Calculated properties

r2SCAN with spin–orbit coupling gives NaCaB₅O₆(OH)₆·5H₂O (space group P1̄) a r2SCAN Eg w/ SOC of 5.93 eV.
HSE06 hybrid DFT gives CaCoZnP (space group P4/nmm) a calculated band gap of 0.00 eV.